Simulation summary

C₁₀H₉N₃O₂ [P2₁] by DFT-HSE06 → calculated smallest valence-to-conduction band separation at the same k-point 4.68 eV, calculated E_g (with SOC) 4.68 eV
In₂Te₃ [I4₁md] by DFT-HSE06 → calculated smallest valence-to-conduction band separation at the same k-point 2.04 eV, calculated E_g (with SOC) 1.66 eV, calculated SOC-corrected minimum direct gap 1.75 eV [expt.: In2Te3 (F-43m): smallest direct gap = 1.14 eV (298 K), band gap = 1.0 eV (298 K)]
MnPa₂S₆ [Pnnm] by DFT-HSE06 → calculated smallest valence-to-conduction band separation at the same k-point 1.96 eV, calculated E_g (with SOC) 1.82 eV
Ca2MoN3 [P-1] by DFT-HSE06 → calculated smallest valence-to-conduction band separation at the same k-point 1.96 eV, calculated E_g (with SOC) 1.86 eV